Task: estimate the r2SCAN result for forsterite (Mg2SiO4) (Pnma, orthorhombic).
Answer: electron mass (along b) 0.42 m_e, electron mass (along c) 0.43 m_e and electron mass (along a) 0.45 m_e